DFT results

r2SCAN with HSE06 band edges run on high-temperature clinoenstatite (magnesium metasilicate) (No. 15), Ce substituting for Mg, Wyckoff position 4e at (0, 0.74, 0.25) (remark: further charges may be stable) finished: unpaired electrons (charge +2) = 0.00, unpaired electrons (charge +1) = 1, unpaired electrons (charge 0) = 2
PBE0 run on low quartz (silicon dioxide), C substituting for Si neighboring a vacancy on the Si sublattice (remark: C_Si–v_Si(0) may not be converged; the host may rearrange around C_Si–v_Si(-1); C_Si–v_Si can rearrange into a lower defect) finished: transition level above valence band (0/-1) = 4.32 eV
r2SCAN with HSE06 band edges run on MgBaAsF (No. 129), O substituting for As finished: emission width at 300 K (hole capture at charge 0) = 0.42 eV
r2SCAN+rVV10 run on C15H16AgN3O3S (No. 2), (010) surface plane, H (out of 3 H) termination above H, half a plane of C, C, 2 H, H, C, 2 H (out of 3 H) and C finished: outer atoms move out from slab middle (H) = 0.02 Å
r2SCAN meta-GGA run on TiVGaC (No. 194), random solid solution finished: volume = 12.6 Å³/atom
r2SCAN meta-GGA run on In6Sc5Y (No. 71), (001) surface plane, YScIn2 termination above Sc2In2 finished: work function = 3.57 eV
r2SCAN meta-GGA run on Ga5As3S3 (No. 25), small hole polaron (remark: no self-trapped carrier was found) finished: trapping energy = 0.00 eV
HSE06 hybrid DFT run on monoclinic hafnium dioxide (No. 14), W substituting for Hf neighboring H at an interstitial site finished: binding energy (positive if they attract) (Fermi level at the host's own trapped hole's level) = -0.28 eV, binding energy (positive if they attract) (Fermi level at mid-gap) = -0.11 eV, binding energy (positive if they attract) (between neutral defects) = 2.10 eV
DD-RSH-CAM run on spinel magnesium scandium selenide, Li substituting for Mg (remark: further charges may be stable) finished: transition level above valence band (+1/-1) = 0.31 eV, transition level below conduction band (+1/-1) = 2.17 eV
r2SCAN with HSE06 band edges run on Cu2AgSbS4 (No. 121), vacancy on the Ag sublattice, defect formation energy minimized over growth conditions (remark: further charges may be stable) finished: formation energy with Fermi level in mid gap = 0.41 eV
HSE06 hybrid DFT run on BaCuPO4F (No. 19), (100) surface plane, O termination above O, from the bulk band edges finished: electron affinity = 3.83 eV
r2SCAN with HSE06 band edges run on WScN3 (No. 161), O substituting for N, assuming phase equilibrium with the bulk decomposition products finished: formation energy with Fermi level at valence band top (charge +1) = -1.66 eV, formation energy with Fermi level at valence band top (charge 0) = 0.78 eV
r2SCAN+U run on MnSiO3 (P21/c), (010) surface, ending in MnO2 over Mn, from the bulk band edges finished: electron affinity = 2.67 eV
r2SCAN with HSE06 band edges run on Ca3SrO4 (No. 221), Li substituting for Ca, defect formation energy minimized over growth conditions (remark: further charges may be stable) finished: formation energy with Fermi level in mid gap = -0.19 eV
HSE06 hybrid DFT run on BCAO (No. 148), (01-15) surface plane, O termination above O, from the bulk band edges finished: ionization energy = 7.47 eV
HSE06 hybrid DFT run on dysprosium oxyfluoride (No. 166), vacancy on the O sublattice (remark: further charges may be stable; 4f levels left out) finished: transition level above valence band (-1/-2) = 6.17 eV, transition level below conduction band (-1/-2) = 0.49 eV